Calculated properties

r²SCAN with HSE06 band edges predicts that a beryllium monovacancy (VBe) in BeSiAsP (Cc) (remark: further charges may be stable) has a unpaired electrons (charge +2) of 0.00, a unpaired electrons (charge -1) of 1 and a unpaired electrons (charge -2) of 0.00.